* LaZr₃N₄ in Cmmm, #65: r2SCAN formation energy -1.76 eV per atom
* Fr₂TlGaCl₆ in Fm3̄m, #225: PET-MAD-S 1.6+D3(BJ) (machine-learned potential) formation energy -1.80 eV per atom
* WRhAl in P3₁12, #151: SevenNet-l3i5 (machine-learned potential) formation energy -0.43 eV per atom
* orthorhombic Ag2SO4 in Fddd: BLYP (remark: doubtful: it includes the strain energy of another functional's geometry) formation energy -0.77 eV per atom; vs experiment: formation enthalpy = -170.5 kcal/mol, or -1.0562 eV/atom (II, 298 K)
* BaLaCu₂Ge₂ in P3̄m1, #164: LDA formation energy -0.52 eV per atom
* GaSiCN in P3m1, #156: PET-OMat-S (machine-learned potential) formation energy -0.42 eV per atom
* Mg2Cd in C2/c: r2SCAN+SOC formation energy -0.07 eV per atom
* B₃AlP₃As in Amm2, #38: SevenNet-0 (machine-learned potential) formation energy -0.18 eV per atom